Computed values

## θ-alumina [C2/m, #12], F–vacancy defect pair (FO–VO), in the lowest form on its migration path
PBEsol results
remark: the pair may not be bound; a rival form or path lies close; not checked against measurements
Ω_rel for q = +3 with EF at the valence-band maximum: 4.0 Å3
ΔV_rel (q = +3, EF = EC): 25.6 Å3

## rutile SnO2 [P42/mnm], Cu on Sn's site, in its lowest form at each charge
HSE06 results
remark: the spin is unsure; not checked against measurements
V_rel (q = 0): -4.0 Å3

## CuAl2 (copper dialuminide) [I4/mcm, #140], Ni dopant on an Al site (NiAl)
r2SCAN results
relaxation volume in a 192-site supercell: -7.1 Å3
shortest defect–Al distance: 2.48 Å
displacement of the Ni defect atom from its site center: 0.06 Å
QTAIM charge of the Ni defect atom: -0.68 e

## m-hafnium oxide, Se dopant on an O site (SeO), in its lowest form at each charge
HSE06 results
remark: not checked against measurements
Ω_rel for q = -1 with EF at the valence-band maximum: 9.2 Å3
ΔV_rel (q = -1, EF = EC): 9.1 Å3

## wurtzite AlN [P63mc], Si on Al's site next to a vacancy of Al, in the lowest form on its migration path
PBEsol results
remark: a rival form or path lies close; not checked against measurements
Ω_rel for q = -2 with EF at the valence-band maximum: 1.4 Å3
ΔV_rel (q = -2, EF = EC): -11.8 Å3

## rock-salt tantalum carbide, Sb dopant on a Ta site (SbTa)
RPBE results
remark: not checked against measurements
relaxation volume: 5.8 Å3
formation energy sensitivity to equibiaxial tensile strain in the (001) plane, ∂E_form/∂ε: -184 meV/%
∂E_form/∂ε for [100] uniaxial loading with free lateral relaxation, tensile strain positive: -78 meV/%

## alpha-titanium [P63/mmc, #194], Zn-vacancy complex (ZnTi–VTi), in the lowest form on its migration path
r2SCAN results
remark: a rival form or path lies close; the same calculation in PBEsol missed its lab check
relaxation volume: -9.2 Å3

## diamond-cubic Ge [Fd-3m], interstitial Pd, in the lowest form on its migration path
PBEsol results
remark: the same calculation in r2SCAN missed its lab check
V_rel (q = 0): 13.6 Å3

## Mo (molybdenum) [Im-3m, #229], substitutional Ir impurity (IrMo)
r2SCAN results
relaxation volume in a 216-site supercell: -1.4 Å3
shortest defect–Mo distance: 2.76 Å
QTAIM charge of the Ir defect atom: -1.38 e

## 4H-silicon carbide, interstitial H atom (H_{i}), in the lowest form on its migration path
r2SCAN results
remark: a rival form or path lies close; not checked against measurements
Ω_rel for q = +1 with EF at the valence-band maximum: 2.1 Å3
ΔV_rel (q = +1, EF = EC): 2.5 Å3

## zinc-blende SiGe [F-43m, #216], Mn dopant on a Si site (MnSi), an ordered alloy, in its lowest form at each charge
r2SCAN results
remark: not checked against measurements
V_rel (q = 0): 4.1 Å3
lowest (most negative or least positive) strain derivative of the formation energy among defect orientations, (001) biaxial tension, q = 0: -67 meV/%
(dE_f/dε_∥)_max over orientations, (001) biaxial strain, tension positive, q = 0: -9 meV/%
rate of change of the formation energy with uniaxial-stress tensile strain along [110], q = 0, lowest value over orientations: -32 meV/%
strain derivative of the defect formation energy for uniaxial stress along [110] (tensile strain positive), charge state 0, maximum over defect orientations: -4 meV/%

## wurtzite gallium nitride, Be dopant on a Ga site (BeGa), in its lowest form at each charge
r2SCAN results
remark: not checked against measurements
V_rel (q = 0): -4.1 Å3
rate of change of formation energy with (001) in-plane biaxial tensile strain at charge 0: 102 meV/%
strain coefficient of the formation energy for uniaxial stress along [100], tension positive, charge state q = 0: 35 meV/%